- HgCd$_4$SSe$_4$ (Imm2, No. 44): r²SCAN theoretical density 5.865 g/cm3, mean nearest-neighbor separation 2.627 Å, unit-cell edge length a 4.313 Å, cell parameter along the b axis 4.315 Å, cell length c 30.37 Å, avg. NN distance at the Hg site (4 neighbors) 2.628 Å
- La2HfZrO7 (Cm): GGA-PBEsol formation energy -3.4 eV per atom
- BaCuAs2 (R-3m), on the lattice of BaRhAs2: optB88-vdW D(E) averaged from about 0.2 eV below to about 0.2 eV above E$_F$ 0.600 states/eV per atom, Fermi-surface average of v$_F$ 4.897 10⁵ m/s
- Al$_2$CO (R$\bar{3}$m, No. 166), under biaxial strain of +1% in the (11$\bar{2}$0) plane: MACE-MPA-0 (machine-learned potential) atomic volume 10 A^3/atom